Calculated properties

MnCu4Te4 in I-42m
functional: PBEsol+SOC
computed VBM–CBM gap: 0.00 eV

Ni2BaGe in P6_3/mmc, (10-10)-oriented surface, 7.1 Å thick film
functional: DFT (LDA)
WF: 2.30 eV

Rb2CdCl2Br2 in I4/mmm, Te substituting for Br, 1 in 10
functional: DFT-PBEsol
computed maximum bandgap in the neighbourhood of the Fermi energy: 1.772 eV
computed energy gap between occupied and unoccupied states: 0.000 eV

Pd2NiTe4 in C2/m
functional: PBEsol+DMFT
max. long-lived d moment (PM state): 0.100 μ_B
largest instantaneous d-shell magnetic moment: 0.993 μ_B
ratio of the quasiparticle effective mass to the band mass: 1.128

In5AlAs6 in P-1, neutral In vacancy (site 3 of 3), 36-atom cell
functional: DFT-PBEsol
DOS within ~0.4 eV of E_F: 0.471 states/eV per atom

Sc3AsS2 in P-3m1
functional: hybrid DFT (HSE06)
DOS within ~0.4 eV of E_F: 0.351 states/eV per atom

Co2PtCu4 in P1
functional: EAM (force field)
VRH shear modulus G: 58.65 GPa
Hill Young's modulus E_H: 156.9 GPa
highest zone-center phonon frequency of the computed cell: 274.9 cm^-1
E_mix (ref. Pt3Cu4 and Co3Cu4, both R3): -15.44 meV atom⁻¹
ν_H: 0.338
polycrystalline P-wave velocity: 4.543 km/s

Pd2LuSi in Pnma
functional: OFR2
remark: doubtful: it includes the strain energy of another functional's geometry
formation energy per atom: -0.96 eV/atom